Computed values

Task: estimate the DFT (r2SCAN) result for Ba2CaCdTi2Se8 (Pm) (remark: doubtful: the cell and its end members may not have kept one structure).
Answer: energy of mixing ΔE_mix (reference states: BaCdTiSe4 and BaCaTiSe4, both in space group P21/m) 18.78 meV atom⁻¹